| compound | symmetry | theory | bulk modulus K [GPa] |
|---|---|---|---|
| LaAu2GeSi | I4mm, No. 107 | HSE06 | 108 |
| Ti4ZnInN2 | P-6m2, No. 187 | SevenNet-0 (machine-learned potential) | 129 |
| Cs3H2F | Immm | PBEsol | 14 |
| SrAgIn2Ge | I4mm | PBEsol | 55 |
| Mo5RhAl2 | P-4m2, No. 115 | SevenNet-0 (machine-learned potential) | 237 |
| CrAu3 | Pm-3m, No. 221 | vdW-DF2 | 90 |
| TaNbNi | Cmmm, No. 65 | PBEsol | 208 |
| ScGa2AlN4 | P3m1 | PET-OMat-S (machine-learned potential) | 158 |